compound; system; method; remark; log10 of the ratio of the uptake rate on W(110) to that on AlN at 150 °C; log10 of the ratio of the uptake rate on W(110) to that on AlN at 250 °C; log10 of the ratio of the uptake rate on W(110) to that on AlN at 350 °C
bare W(110) versus AlN(0001), with NH2 on three in four of the top Al atoms and NH3 on the rest; "initial uptake of tetrakis(dimethylamido)hafnium after the inhibitor bis(dimethylamino)dimethylsilane (100 Pa; a full layer wherever it stays), precursor at 10 Pa"; transition-state theory on optB88-vdW//r2SCAN+rVV10 (no better than guessing on published processes); "r2SCAN+rVV10 missed its lab check on sticking probabilities; first steps on ideal surfaces, not a film's selectivity; this approach missed its lab check on selectivity; uptake on W(110) may be too high"; -12.4; -10.5; -9.2